Simulation summary

Crystal  Space group  Case  Theory  Result
Hf₃CoNi₂Si₃  P3m1  +4.5% [0001] uniaxial strain  r²SCAN  mean transverse strain -1.459 %
NbNi2Al8  Immm  +3% biaxial strain in the (100) plane  PET-OMAD-S (machine-learned potential)  volume 15.2 Å³ per atom